Na₂Ba₂V₃F₁₂ (P3̄) was studied in r2SCAN+U, where its formation energy from the elements equals -3.31 eV atom⁻¹.
SrCuN (I4/mmm) was studied in r2SCAN, where its formation energy from the elements equals -0.54 eV atom⁻¹.